clean Pt(111) vs. amorphous SiO2 with 4.1 OH/nm², initial uptake of trichloro(cyclopentadienyl)hafnium with no inhibitor, precursor at 10 Pa by transition-state theory on rev-vdW-DF2//r²SCAN+rVV10 (no better than guessing on published processes) (remark: this method missed its lab check on sticking probabilities; first steps on ideal surfaces, not a film's selectivity; one patch of a glass that a learned potential made; the slab has a lower form; this approach missed its lab check on selectivity; uptake on Pt(111) may be too high; uptake on SiO2 may be too low) → log10(R_Pt(111)/R_SiO2) for uptake at 150 °C 2.3, log10(R_Pt(111)/R_SiO2) for uptake at 250 °C 3.0, log10(R_Pt(111)/R_SiO2) for uptake at 350 °C 3.3